Simulation summary

PET-OMat-S (machine-learned potential) gives Ag2 Bi1 Br1 Cl5 Na1 in P1 a volume per atom of 28.1 Å³/atom.
DFT-r2SCAN gives zinc-blende MgTe ((001)-plane biaxial strain: +0.8%) a strain energy E$_{s}$ of 0.551 meV/atom and a mean in-plane stress σ$_{∥}$ (positive = tensile) of 0.311 GPa.
SevenNet-0 (machine-learned potential) predicts that Bi1 Cu2 Sn4 in R$\bar{3}$m has an elastic constant C$_{44}$ of 14.73 GPa, a ν (Hill average) of 0.406, an aggregate compressional wave velocity V$_{P}$ of 2.890 km s⁻¹, a shear sound speed (polycrystalline) of 1.150 km s⁻¹ and a Debye temperature derived from elastic moduli of 132.6 K.
DFT-HSE06 gives Bi1 Ca1 in P6$_{3}$/mmc ((0001)-plane biaxial strain: +0.8%) (remark: doubtful) a strain energy E$_{s}$ of 1.186 meV/atom.
HISS gives Ge1 Si3 in P2/m ((010)-plane biaxial strain: -0.5%) a volume per atom of 20.3 Å³/atom.
DSH gives Cl6 Rb2 Zr1 in R$\bar{3}$ a calculated band gap of 6.93 eV.
DFT-r2SCAN gives Ag1 La1 O1 in P4/nmm a lowest zone-centre optic mode frequency (negative when imaginary) of 44.28 cm-1.
rVV10 gives NiRe2O8 in P-3m1 (+2% biaxial strain in the (0001) plane) (remark: without LO-TO splitting) a highest optical phonon frequency at Γ of 969 cm-1.
DFT-r2SCAN gives Mg1 Ti1 Zn1 in P4/nmm a volume per atom of 17.5 Å³/atom.
HSE12s predicts that Ca2 Ni1 Pd1 Zn1 in Imm2 has a lowest zone-centre optic mode frequency (negative when imaginary) of 102.4 cm-1.
DFT-PBEsol predicts that Br2 I1 In1 Sn1 in C2/m has an aggregate compressional wave velocity V$_{P}$ of 2.004 km s⁻¹, a shear sound speed (polycrystalline) of 1.069 km s⁻¹ and a Debye temperature derived from elastic moduli of 107.2 K.
PBEsol+DMFT predicts that Nb4CP2N in P-3m1 has a maximum long-time d-shell magnetic moment in the paramagnetic phase of 0.101 μ_B, a largest instantaneous d-shell magnetic moment of 1.687 μ_B and a quasiparticle mass enhancement of 1.078.
HSE12 predicts that Cu1 Pd2 Sn4 in R$\bar{3}$m ((10$\bar{1}$0)-plane biaxial strain: +1.6%) has a D(E) averaged from about 0.2 eV below to about 0.2 eV above E$_{F}$ of 0.275 states/eV per atom, a strain energy E$_{s}$ of 4.110 meV/atom and a mean in-plane stress σ$_{∥}$ (positive = tensile) of 1.980 GPa.
PET-MAD-S 1.6 (machine-learned potential) gives As1 Ga1 Na1 in C2/m (under 6 GPa pressure) (remark: without LO-TO splitting) a highest optical phonon frequency at Γ of 291 cm-1.
r²SCAN+SOC gives MoCo2Au2 in P-3m1 a D(E) averaged from about 0.2 eV below to about 0.2 eV above E$_{F}$ of 0.823 states/eV per atom, a highest spin moment of any atom of 1.824 μ_B and a largest magnitude of the atomic orbital moment μ$_{L}$ of 0.084 μ_B.
LDA (VWN) predicts that Pd3 Ru3 Si4 Ta2 in I4/mmm has a D(E) averaged from about 0.4 eV below to about 0.4 eV above E$_{F}$ of 0.648 states/eV per atom.